Task: estimate the r²SCAN result for BGaAl$_2$Sb$_4$ (Cm).
Answer: average nearest-neighbor distance at the 4-coordinate B site 2.386 Å